{"formula": "*CH3CH(CH3)OH → *CH3C(CH3)OH + *H on CH2CHCHCH2*-precovered Mo(110), 1.8 CH2CHCHCH2* nm⁻²", "case": "simulation cell of 1.12 nm² in the surface plane", "xc": "RPBE//rev-vdW-DF2", "remark": "the layer has a lower arrangement that the search missed; any barrier to entering the layer is left out", "E_a,app (from the gas-phase reactant) [eV]": 1.33}
{"formula": "the reaction Ru(hfac)2(CO)2* → Ru(hfac)(CO)2* + hfac* on Ru(0001) precovered with 5.0 H per nm²", "case": "1.59 nm² cell, hfac: hexafluoroacetylacetonate", "xc": "r²SCAN+rVV10//rev-vdW-DF2", "remark": "the same calculation in rev-vdW-DF2 missed its lab check on clean surfaces' barriers; the search may have missed a lower arrangement of the layer; any barrier to entering the layer is left out; DFT didn't follow the whole path", "E_a,app (from the gas-phase reactant) [eV]": -3.30}
{"formula": "reaction Ir(hfac)(CO)2* → Ir(hfac)(CO)* + CO* on Ir(211) precovered with 4.4 Al per nm²", "case": "1.82 nm² cell, hfac: hexafluoroacetylacetonate", "xc": "optB88-vdW//rev-vdW-DF2", "remark": "the same calculation in rev-vdW-DF2 missed its lab check on clean surfaces' barriers", "E_a,app (from the gas-phase reactant) [eV]": -5.33}
{"formula": "reaction AlH2(Cp)* → AlH(Cp)* + H* on Al-terminated NiAl(100)", "xc": "optB88-vdW//rev-vdW-DF2", "remark": "the same calculation in rev-vdW-DF2 missed its lab check", "E_a,app (from the gas-phase reactant) [eV]": -2.75}
{"formula": "Rh(acac)3(ads) → Rh(CH3C(O)CHC(CH2)O)(acac)2(ads) + H(ads) on NH-precovered Rh(211) (5.6 NH/nm²)", "case": "1.78 nm² cell, acac: acetylacetonate", "xc": "RPBE//rev-vdW-DF2", "remark": "any barrier to entering the layer is left out", "E_a,app (from the gas-phase reactant) [eV]": 1.67}
{"formula": "dissociation of adsorbed NbCl5 into adsorbed NbCl4 and Cl on the I-covered, Si-terminated NbSi2(10-12) surface (5.2 I nm⁻²)", "case": "simulation cell of 1.53 nm² in the surface plane", "xc": "optB88-vdW//rev-vdW-DF2", "remark": "the same calculation in rev-vdW-DF2 missed its lab check on clean surfaces' barriers; any barrier to entering the layer is left out; only an estimate, as no saddle converged", "E_a,app (from the gas-phase reactant) [eV]": -0.72}
{"formula": "HCl* → Cl* + H* on Si-terminated CoSi2(111) with 5.4 N/nm² precoverage", "case": "simulation cell of 1.12 nm² in the surface plane", "xc": "optB88-vdW//rev-vdW-DF2", "remark": "the same calculation in rev-vdW-DF2 missed its lab check on clean surfaces' barriers; the surface itself rearranges; counts from the reactant's rearranged layer; may include a further rebuilding of the surface; the layer is metastable", "E_a,app (from the gas-phase reactant) [eV]": -0.03, "transition-state destabilization relative to the clean surface, both energies referenced to the gas (positive = less stable) [eV]": -0.05}
{"formula": "surface step SiI3OC(CH3)(CHC(CH3)(O))* → acac* + SiI3* on the Ni/Si-terminated NiSi(010) surface (axes b < a < c)", "case": "acac: acetylacetonate", "xc": "r²SCAN+rVV10//rev-vdW-DF2", "remark": "the same calculation in rev-vdW-DF2 missed its lab check; it probably has a faster way to split; only an estimate, as no saddle converged", "E_a,app (from the gas-phase reactant) [eV]": -2.89}
{"formula": "Si3H8* → SiH3SiH2* + SiH3* step on Si-terminated tetragonal-phase WSi2(112) at an Cl pre-coverage of 8.0 nm⁻²", "case": "simulation cell of 1.24 nm² in the surface plane", "xc": "r²SCAN+rVV10//rev-vdW-DF2", "remark": "the same calculation in rev-vdW-DF2 missed its lab check on clean surfaces' barriers; the layer has a lower arrangement that the search missed; the surface itself rearranges; counts from the reactant's rearranged layer; the top may be too high, as its layer is in a higher form than the reactant's; may include a further rebuilding of the surface", "E_a,app (from the gas-phase reactant) [eV]": 1.62, "transition-state destabilization relative to the clean surface, both energies referenced to the gas (positive = less stable) [eV]": 1.71}
{"formula": "splitting of an acac ligand from adsorbed Cu(acac)2, giving adsorbed Cu(acac) and co-adsorbed acac, on the Al-terminated (001) surface of θ-CuAl2 precovered with 1.6 CH3CH(CH2)CH3 per square nanometre", "case": "1.83 nm² cell, acac: acetylacetonate", "xc": "optB88-vdW//rev-vdW-DF2", "remark": "the same calculation in rev-vdW-DF2 missed its lab check on clean surfaces' barriers; the surface itself rearranges; counts from the reactant's rearranged layer", "E_a,app (from the gas-phase reactant) [eV]": -5.36}
{"formula": "elementary step SiH3CH3* → SiH2CH3* + H* on the F-precovered (5.1 per nm²) Si-terminated PtSi(011) surface, axes b < a < c", "case": "simulation cell of 1.58 nm² in the surface plane", "xc": "r²SCAN+rVV10//rev-vdW-DF2", "remark": "the same calculation in rev-vdW-DF2 missed its lab check on clean surfaces' barriers; any barrier to entering the layer is left out", "E_a,app (from the gas-phase reactant) [eV]": -0.09}